crystal	space group	method	remark	energy of mixing from CdZnSe2 and CdZnTe2 in the R3m structure [meV/atom]
CdZnTeSe	R3m	SCAN	doubtful: it includes the strain energy of another functional's geometry	-13.15
Cd₂Zn₂Te₃Se	R3m	DFT-LDA	doubtful: the cell and its end members may not have kept one structure	0.586